At the DD-PBE0 on HSE06 geometries level, Cr on Si's site in Si2N2O in Cmc21 (charge +1, spin 1/2, about C1 symmetry, nucleus: Cr with 1 O at 1.70 Å and 3 N at 1.75 to 1.77 Å, part of the defect and with the most spin) (remark: not checked against measurements) shows a nuclear quadrupole coupling e²qQ/h of ⁵³Cr of -20.8 MHz.

At the r2SCAN on HSE06 geometries level, the point defect Cr(Ti) in rutile (titanium dioxide) (charge -1, spin 3/2, about D2h symmetry, nucleus: Cr with 6 O at 1.98 to 2.00 Å, part of the defect and with the most spin) (remark: not checked against measurements) shows a nuclear quadrupole coupling e²qQ/h of ⁵³Cr of -2.99 MHz.